orthorhombic Ba₂As (space group Cmc2₁) by r2SCAN+rVV10 → energy offset ΔE to the next same-spin valence band 0.00 eV
monoclinic Na₃UTe₄ (space group P2/c) by r2SCAN+rVV10 → energy offset ΔE to the next same-spin valence band 0.00 eV
monoclinic Pb₂PaVO₆ (space group P2₁/c) by r2SCAN → energy offset ΔE to the next same-spin valence band 0.00 eV
MgMn2(BO3)2 (space group R-3) by r2SCAN+U → energy offset ΔE to the next same-spin valence band 0.29 eV
Na2Sc2TcO6 (space group C2/m) by r2SCAN → energy offset ΔE to the next same-spin valence band 0.01 eV
KAgVBr6 (space group C2) by r2SCAN+U+rVV10 → energy offset ΔE to the next same-spin valence band 0.03 eV
Sr3RuN3 (space group Cmcm) by r2SCAN → energy offset ΔE to the next same-spin valence band 0.20 eV
monoclinic Sr₃Ir₂O₇ (space group P2/c) by r2SCAN → energy offset ΔE to the next same-spin valence band 0.00 eV